Computed values

PET-MAD-S 1.6+D3(BJ) (machine-learned potential) gives Fr3LaF6 [I4/m] a formation energy per atom of -3.4 eV atom⁻¹. hybrid DFT (HSE06) predicts that YBiV2O8 [I-4m2] has a formation energy per atom of -2.6 eV atom⁻¹.